Simulation summary

| crystal | space group | system | functional | remark | result | observed |
|---|---|---|---|---|---|---|
| orthorhombic LaPd3Pt2 intermetallic | Cmmm, #65 | (131) slab | DFT-r2SCAN | - | surface energy γ 1.5 J m-2 | - |
| CaHg3Se4 | P-43m | (100) surface | r2SCAN+rVV10 | - | surface energy γ 0.2 J m-2 | - |
| cubic Ni3Ga3Al4 intermetallic | Im-3m, #229 | (110) slab | the study of adsorption in BEEF-vdW (on RPBE's structures) | - | BEEF-vdW ensemble uncertainty in the H adsorption energy 0.08 eV; standard deviation σ_BEEF of the binding energy of adsorbed CO 0.12 eV; BEEF-vdW ensemble uncertainty in the adsorption energy difference between H and CO 0.09 eV | - |
| triclinic Y24Al7IrO48 (yttrium aluminum iridium oxide) | P1, #1 | - | DFT-r2SCAN | the magnetic order is undecided | net spin moment 0.0 μB per atom | - |
| FeW23N48 | C222 | - | DFT-r2SCAN | - | net spin moment 0.0 μB per atom | - |
| rhombohedral Ho5TeS4 | R-3m, #166 | - | DFT-r2SCAN | - | bulk modulus B0 97 GPa | - |
| rhombohedral Ca2Hf7O16 (calcium hafnium oxide) | R-3, #148 | - | DFT-r2SCAN | - | modulus of rigidity (G) 99 GPa; Young's modulus (Y) 254 GPa | - |
| CaLaAl3O7 | P21 | - | DFT-r2SCAN | - | volume 13 A^3/atom | - |
| TiMoTc | Cmcm | (061) surface | r2SCAN+rVV10 | - | surface energy γ 3.5 J m-2 | - |
| CuTiO3 | P21/c | - | DFT-r2SCAN | the magnetic order is undecided | net spin moment 0.2 μB per atom | - |
| Mg2TiRh3 | Cmmm | - | DFT-r2SCAN | - | Fermi velocity (RMS average) 5.97 10⁵ m/s; intraband plasma frequency for a-axis polarisation 4.51 eV; intraband plasma frequency for b-axis polarisation 4.41 eV; ωp (E ∥ c) 4.35 eV | - |
| tetragonal SnZn2SiAs4 | I-4, #82 | - | r2SCAN+rVV10 | - | proportion of the equilibrium crystal habit covered by {001} faces 0.0 % | - |
| Nd3B2N4 | Immm | (121) surface | DFT-r2SCAN | - | surface energy γ 1.3 J m-2 | - |
| monoclinic Ag3InCl8 (silver indium chloride) | C2/m, #12 | - | r2SCAN+rVV10 | - | mass density 4.15 g/cm3; energy relative to competing phases 27 meV atom⁻¹; E_coh 2.76 eV/atom; DOS at the Fermi level 0.48 per eV per atom | - |
| rhombohedral Li4TaNb3O12 (lithium tantalum niobium oxide) | R3, #146 | - | r2SCAN+rVV10 | - | net spin moment 0.0 μB per atom | - |
| LaPtGe | I41md | (110) surface | DFT-PBEsol | - | E_vac − EF 3.7 eV | - |
| hexagonal SrMo6Te6 (strontium molybdenum telluride) | P-6, #174 | - | DFT-r2SCAN | - | computed electronic band gap 0.0 eV | - |
| orthorhombic Zr4N (zirconium nitride) | Cmce, #64 | (001) slab, slab: large | RPBE | - | hydrogen adsorption energy calculated with the RPBE functional -1.22 eV | - |
| CsTlO | C2/m | - | DFT-r2SCAN | - | mass density 6.83 g/cm3; energy relative to competing phases -92 meV atom⁻¹; E_coh 2.94 eV/atom | - |
| fcc Sr | - | (100) slab | DFT-r2SCAN | - | E_vac − EF 2.5 eV | Sr (Fm-3m): work function 2.7 eV (approximate value, photoelectric) |
| trigonal Au2InAlO4 (gold indium aluminum oxide) | P-3m1, #164 | - | G0W0@r2SCAN (with r2SCAN's spin-orbit coupling added) | - | computed smallest direct gap from G0W0 with spin-orbit coupling 2.90 eV; computed Eg,dir − Eg (G0W0+SOC) 1.70 eV | - |
| orthorhombic NiSr15Ge16O48 | Imm2, #44 | - | r2SCANh | - | mass density 6.31 g/cm3; energy relative to competing phases 105 meV atom⁻¹ | - |
| HfZr4N5 | I4/m | interstitial Zn | DFT-r2SCAN | with one N atom pushed out of its site | single-Zn insertion potential -3.76 V; relaxation volume of one Zn interstitial 22.4 Å^3 | - |
| orthorhombic LiHf2Al5 intermetallic | Pbam, #55 | - | DFT-r2SCAN | - | Fermi velocity (RMS average) 8.00 10⁵ m/s; intraband plasma frequency for a-axis polarisation 5.09 eV; intraband plasma frequency for b-axis polarisation 4.83 eV; ωp (E ∥ c) 4.91 eV | - |
| C54 TiGe2 | - | (011) slab | DFT-r2SCAN | - | surface energy γ 1.4 J m-2 | - |
| TiSe5 | Cmcm | (010) surface | r2SCAN+rVV10 | - | IP 4.9 eV | - |
| hexagonal HfTi2 intermetallic | P6/mmm, #191 | (30-31) slab | DFT-r2SCAN | - | E_vac − EF 3.3 eV | - |
| Ag24OsP7Te32 | P1 | - | r2SCAN+rVV10 | - | enthalpy of formation 0.1 eV/atom | - |
| trigonal BaCa2I6 (barium calcium iodide) | P-31m, #162 | - | r2SCAN+rVV10 | - | volume 45 A^3/atom | - |
| NaZr5Te10 | P-1 | - | r2SCAN+rVV10 | - | net spin moment 0.0 μB per atom | - |
| trigonal Ga36SbN35 | P3m1, #156 | - | r2SCANh | - | net spin moment 0.0 μB per atom | - |
| orthorhombic Ba4CaCu2O9C | Amm2, #38 | (011) slab | r2SCAN+U+rVV10 | may be polar | surface energy γ 1.0 J m-2 | - |